Calculated properties

Formula & Symmetry & Method & Remark & E$_{form}$ [eV/atom] \\
\hline
Ag$_3$Zn$_2$Al & #65 & HSE06 hybrid DFT & - & -0.06 \\
Ta4N3 & I4/mmm & GGA-PBEsol & - & -1.10 \\
KGeP & #156 & PET-MAD-S 1.6+D3(BJ) (machine-learned potential) & - & -0.41 \\
Rb$_2$NaRhI$_2$Br$_4$ & #12 & r2SCAN meta-GGA & - & -1.43 \\
AsP5 & Cm & rev-vdW-DF2 & - & 0.03 \\
Lu$_6$WO$_{12}$ & #148 & BLYP & doubtful: it includes the strain energy of another functional's geometry & -3.45 \\
ordered Mg$_{0.8}$Cd$_{0.2}$O & #87 & GGA-PBEsol & - & -2.41 \\
Zr2VTa & R-3m & GGA-PBEsol & not the ground state & 0.22 \\
GeTa$_3$C$_3$Sn & #38 & DFT-LDA & doubtful: it includes the strain energy of another functional's geometry & 0.42 \\
Al4PN2Sb & Pm & GGA-PBEsol & - & -0.65 \\
ordered BaGa$_{0.5}$Al$_{0.5}$ & #160 & r2SCAN-L & doubtful: it includes the strain energy of another functional's geometry & -0.38 \\
ordered CaS$_{0.25}$Se$_{0.75}$ & #123 & TM & - & -2.14 \\
MgP$_2$ & #33 & DFT-LDA & doubtful: it includes the strain energy of another functional's geometry & -0.37 \\
TaMo$_5$ & #65 & MACE-MPA-0 (machine-learned potential) & - & -0.08 \\
YWN$_3$ & #40 & DFT-LDA & doubtful: it includes the strain energy of another functional's geometry & -1.31 \\
Ru$_2$Ir$_3$Ag & #123 & vdW-DF2 & doubtful: it includes the strain energy of another functional's geometry & 0.22 \\
ordered PbCdS$_{1.5}$Se$_{0.5}$ & #166 & r2SCAN+rVV10 & doubtful: it includes the strain energy of another functional's geometry & -0.72 \\
In$_3$Ga$_3$SSe$_5$ & #8 & SevenNet-0+D3(BJ) (machine-learned potential) & - & -0.55 \\
HfRh$_2$Ni & #123 & SevenNet-l3i5 (machine-learned potential) & - & -0.73 \\
NaLiGa2S4 & I-4 & DFT-LDA & doubtful: it includes the strain energy of another functional's geometry & -1.06 \\
MoFe$_3$Si$_2$ & #123 & MS-B86bl & - & -0.31 \\
NbIr & Cmcm & r2SCAN meta-GGA & - & -0.58 \\
In$_2$CO & #166 & BEEF-vdW & - & -0.03 \\
NbRhIr$_2$ & #123 & DFT-LDA & - & -0.60 \\
ZrTaSi$_2$ & #26 & GGA-PBEsol & - & -0.74 \\
BaZnO2 & Cmcm & r2SCAN+D3(BJ) & - & -2.30 \\
Na$_2$TiTeO$_6$ & #146 & r2SCAN+D3(BJ)-ATM & - & -2.16 \\
AgCuTlInTe4 & I-4 & GGA-PBEsol & - & -0.14 \\
YCuIn & #12 & vdW-DF2 & - & -0.32 \\
ScHfTi$_2$P$_2$ & #107 & GGA-PBEsol & - & -1.21 \\
V$_2$Ir$_3$Si & #123 & LAK & - & -0.62 \\
Ba2WAlO6 & Fm-3m & r2SCAN meta-GGA & - & -2.91 \\